Calculations on an O atom (bonded to 2 Ga and 2 Zn; 2.66 Å from the defect) at an O vacancy holding one H (charge -1; as H on metal; the missing O was bonded to 1 In and 3 Zn; nearest metals In at 1.6 Å, In at 1.8 Å, Zn at 2.0 Å, Zn at 3.6 Å and In at 3.9 Å) in amorphous InGaZnO4 quenched at 270 K/ps with r²SCAN (remark: such values missed their lab check; a learned potential made the glass; metals trap two of the electrons, and in HSE06 such forms are almost never as stable as charge +1; includes a lasting rearrangement of the glass; the sign means little, as η is near 1) yield a quadrupole coupling C_Q of ¹⁷O of -2.58 MHz and a field-gradient asymmetry η of 0.96.